DFT results

AgSn4 [Ccce] / PET-OMAD-S (machine-learned potential) / volume: 24.8 Å³ per atom